ordered Mg0.2Cd0.8S(11-20) surface (R3m), t_film = 4.1 Å / MACE-MPA-0 (machine-learned potential) / surface energy σ: 0.29 J m⁻²
LaRh2Si2N (I4/mmm), (100) surface, 8.0 Å film / PET-OMat-S (machine-learned potential) / surface energy σ: 1.61 J m⁻²
ordered In0.6Ga0.4As0.8Sb0.2(010) surface (Cm), t_film = 4.2 Å / vdW-DF3-opt2 (remark: doubtful: it includes the strain energy of another functional's geometry) / surface energy σ: 0.50 J m⁻²
RuCo2Cu (I-4m2), (100) surface, 5.3 Å film / MACE-MPA-0 (machine-learned potential) / surface energy σ: 2.19 J m⁻²
Sc4Ag2ZnGa(11-20) surface (R-3m), t_film = 11.8 Å / HSE06 hybrid DFT (remark: doubtful: it includes the strain energy of another functional's geometry) / surface energy σ: 1.32 J m⁻²
La3PSe2(001) surface (Immm), t_film = 12.8 Å / HSE06 hybrid DFT (remark: doubtful: it includes the strain energy of another functional's geometry) / surface energy σ: 0.74 J m⁻²
Rb2PdO2(010) surface (Immm), t_film = 6.1 Å / SevenNet-0 (machine-learned potential) / surface energy σ: 0.32 J m⁻²
Cs2TiF6(110) surface (Fm-3m), t_film = 6.4 Å / DFT (PBEsol) / surface energy σ: 0.12 J m⁻²
ordered In0.8Ga0.2Te0.6Se0.4(010) surface (R3m), t_film = 8.4 Å / DFT (PBEsol) / surface energy σ: 0.30 J m⁻²
CaSb (P63/mmc), (10-10) surface, 12.3 Å film / DFT-LDA (remark: doubtful: the k-mesh, or the interpolation on it, may be too coarse) / surface energy σ: 0.58 J m⁻²
Cu2ZrS3(001) surface (C2/m), t_film = 12.8 Å / r²SCAN+D3(BJ)-ATM / surface energy σ: 0.60 J m⁻²
ordered In0.75Ga0.25P(100) surface (I-42m), t_film = 14.4 Å / PET-OMat-S (machine-learned potential) / surface energy σ: 0.86 J m⁻²
ordered Hg0.75Zn0.25Se0.5Te0.5(11-20) surface (R3m), t_film = 8.8 Å / HISS (remark: doubtful: it includes the strain energy of another functional's geometry) / surface energy σ: 0.12 J m⁻²
BaInTaO5(010) surface (C2/c), t_film = 9.7 Å / MACE-MPA-0+D3(BJ) (machine-learned potential) / surface energy σ: 1.91 J m⁻²
Hf4CuZn (P4/mmm), (110) surface, 8.9 Å film / DFT (PBEsol) / surface energy σ: 2.06 J m⁻²
Ti2Al(100) surface (Pnma), t_film = 10.2 Å / DFT (PBEsol) / surface energy σ: 2.13 J m⁻²
La3Pd2Si2N3 (I4/mmm), (100) surface, 5.8 Å film / HSE06 hybrid DFT (remark: doubtful: it includes the strain energy of another functional's geometry) / surface energy σ: 1.31 J m⁻²
Ti5Ru4Al(110) surface (P4/mmm), t_film = 8.7 Å / MACE-MPA-0 (machine-learned potential) / surface energy σ: 2.10 J m⁻²
Ti4TaCo5 (P4/mmm), (110) surface, 8.2 Å film / PET-OMat-S (machine-learned potential) / surface energy σ: 1.76 J m⁻²
Fe4PtNi3(11-20) surface (R3m), t_film = 5.1 Å / EAM (force field) / surface energy σ: 2.03 J m⁻²
Sc3ZnAl2(110) surface (P4/mmm), t_film = 7.0 Å / HSE06 hybrid DFT (remark: doubtful: it includes the strain energy of another functional's geometry) / surface energy σ: 1.43 J m⁻²
Ca2Ag3In2(001) surface (C2/m), t_film = 19.6 Å / PET-MAD-S 1.6 (machine-learned potential) / surface energy σ: 0.85 J m⁻²
Rh2AgGa2(100) surface (P4/mbm), t_film = 10.6 Å / r2SCAN meta-GGA / surface energy σ: 1.77 J m⁻²
Ir4Ni5(100) surface (I4/mmm), t_film = 7.8 Å / PET-OMat-S (machine-learned potential) / surface energy σ: 2.93 J m⁻²